{"compound": "AuO2Sc", "space_group": "#194", "system": "-0.5% biaxial strain in the (0001) plane", "method": "PET-OMat-S (machine-learned potential)", "energy relative to the unstrained structure [meV/atom]": 0.399, "half-trace of the in-plane stress tensor (compression negative) [GPa]": -0.919}
{"compound": "Al3Co2Ni", "space_group": "#12", "system": "-4.5% biaxial strain in the (001) plane, other dimensions held", "method": "PET-OMat-S (machine-learned potential)", "energy relative to the unstrained structure [meV/atom]": 63.00, "half-trace of the in-plane stress tensor (compression negative) [GPa]": -20.59}
{"compound": "CsS2Sc", "space_group": "#194", "system": "-4.5% uniaxial strain along [1-100], other dimensions held", "method": "DFT-LDA", "energy relative to the unstrained structure [meV/atom]": 15.77, "tension-positive uniaxial stress [GPa]": -4.812}
{"compound": "half-Heusler CoSbTi", "system": "+1.6% biaxial strain in the (001) plane", "method": "DFT (PBEsol)", "energy relative to the unstrained structure [meV/atom]": 7.718, "half-trace of the in-plane stress tensor (compression negative) [GPa]": 4.800}
{"compound": "Al2CO", "space_group": "#115", "system": "+1% biaxial strain in the (001) plane", "method": "PET-OMAD-S (machine-learned potential)", "energy relative to the unstrained structure [meV/atom]": 0.770, "half-trace of the in-plane stress tensor (compression negative) [GPa]": 1.295}
{"compound": "zinc-blende Si0.5Ge0.5", "space_group": "#216", "system": "+3.6% uniaxial strain along [001]", "method": "DFT (PBEsol)", "energy relative to the unstrained structure [meV/atom]": 9.513, "tension-positive uniaxial stress [GPa]": 4.045}
{"compound": "BN", "space_group": "F-43m", "system": "+1.2% uniaxial strain along [001]", "method": "DFT (PBEsol)", "energy relative to the unstrained structure [meV/atom]": 1.698, "tension-positive uniaxial stress [GPa]": 8.731}
{"compound": "InSe", "space_group": "#12", "system": "+1.5% biaxial strain in the (100) plane", "method": "rVV10", "remark": "doubtful: it relaxed to a cell whose proportions differ from the given one's by over 8%", "energy relative to the unstrained structure [meV/atom]": 1.954, "half-trace of the in-plane stress tensor (compression negative) [GPa]": 0.730}
{"compound": "FeV4W3", "space_group": "#229", "system": "+5.4% shear strain between [110] and [001]", "method": "PET-OMAD-S (machine-learned potential)", "energy relative to the unstrained structure [meV/atom]": 9.267, "shear component of the stress tensor [GPa]": 4.122}
{"compound": "ordered HgSe0.75Te0.25", "space_group": "#160", "system": "-1.2% biaxial strain in the (11-20) plane", "method": "Stillinger-Weber (force field)", "energy relative to the unstrained structure [meV/atom]": 1.960, "half-trace of the in-plane stress tensor (compression negative) [GPa]": -0.893}
{"compound": "O4TeZn", "space_group": "#13", "system": "+3.6% biaxial strain in the (010) plane", "method": "r2SCAN+D3(BJ)-ATM+SOC", "energy relative to the unstrained structure [meV/atom]": 23.97, "half-trace of the in-plane stress tensor (compression negative) [GPa]": 9.300}
{"compound": "CaTiF6", "space_group": "Fm-3m", "system": "+1% uniaxial strain along [110]", "method": "r2SCAN meta-GGA", "energy relative to the unstrained structure [meV/atom]": 0.187, "tension-positive uniaxial stress [GPa]": 0.346}
{"compound": "LiRbS2Zn", "space_group": "#15", "system": "+4.5% biaxial strain in the (100) plane, other dimensions held", "method": "DFT (PBEsol)", "energy relative to the unstrained structure [meV/atom]": 21.86, "half-trace of the in-plane stress tensor (compression negative) [GPa]": 3.247}
{"compound": "Cd3STe2", "space_group": "#44", "system": "-3% biaxial strain in the (001) plane", "method": "Stillinger-Weber (force field)", "energy relative to the unstrained structure [meV/atom]": 12.34, "half-trace of the in-plane stress tensor (compression negative) [GPa]": -2.179}
{"compound": "Ge2HfO8Zr", "space_group": "#119", "system": "+1.6% biaxial strain in the (100) plane", "method": "r2SCAN meta-GGA", "energy relative to the unstrained structure [meV/atom]": 8.839, "half-trace of the in-plane stress tensor (compression negative) [GPa]": 7.337}
{"compound": "CdHg4Mg2S7", "space_group": "#160", "system": "+1.5% biaxial strain in the (0001) plane", "method": "r2SCAN meta-GGA", "energy relative to the unstrained structure [meV/atom]": 3.402, "half-trace of the in-plane stress tensor (compression negative) [GPa]": 1.446}
{"compound": "2H-SZn", "system": "+2% biaxial strain in the (10-10) plane", "method": "PBEsol+D3", "energy relative to the unstrained structure [meV/atom]": 6.534, "half-trace of the in-plane stress tensor (compression negative) [GPa]": 2.748}
{"compound": "BeO", "space_group": "F-43m", "system": "+3% biaxial strain in the (001) plane", "method": "WC", "energy relative to the unstrained structure [meV/atom]": 12.60, "half-trace of the in-plane stress tensor (compression negative) [GPa]": 9.307}
{"compound": "Cd4SSeTe2", "space_group": "#160", "system": "+1% biaxial strain in the (0001) plane, other dimensions held", "method": "Stillinger-Weber (force field)", "energy relative to the unstrained structure [meV/atom]": 2.131, "half-trace of the in-plane stress tensor (compression negative) [GPa]": 1.122}
{"compound": "Al2GaN3", "space_group": "#119", "system": "-1% biaxial strain in the (001) plane", "method": "PET-OMat-S+D3(BJ) (machine-learned potential)", "energy relative to the unstrained structure [meV/atom]": 1.946, "half-trace of the in-plane stress tensor (compression negative) [GPa]": -2.927}
{"compound": "Ba2LaO6Ta", "space_group": "#12", "system": "-2% biaxial strain in the (001) plane", "method": "vdW-DF2", "energy relative to the unstrained structure [meV/atom]": 7.915, "half-trace of the in-plane stress tensor (compression negative) [GPa]": -3.707}
{"compound": "AgBr6Fr2Lu", "space_group": "#225", "system": "-0.75% uniaxial strain along [110]", "method": "r2SCAN+D3(BJ)-ATM", "energy relative to the unstrained structure [meV/atom]": 0.178, "tension-positive uniaxial stress [GPa]": -0.222}
{"compound": "stannite Cu2HgS4Sn", "system": "-0.75% biaxial strain in the (001) plane", "method": "r2SCAN meta-GGA", "energy relative to the unstrained structure [meV/atom]": 0.542, "half-trace of the in-plane stress tensor (compression negative) [GPa]": -0.538}
{"compound": "Al3As2P", "space_group": "#119", "system": "-1% biaxial strain in the (001) plane", "method": "DFT (PBEsol)", "energy relative to the unstrained structure [meV/atom]": 1.630, "half-trace of the in-plane stress tensor (compression negative) [GPa]": -1.181}